When a Cu interstitial in alpha-molybdic oxide is calculated with hybrid DFT (HSE06) (remark: a lower state may be missing; a further charge may be stable; this method missed its lab check), the q_min (lowest stable charge state) is 0.00 e.
We ran DD-RSH-CAM on a Co interstitial in molybdenite (molybdenum(IV) sulfide) (P63/mmc) (remark: a lower state may be missing; a charge may not be stable; this method missed its lab check) and found that its q_min (lowest stable charge state) is -1 e.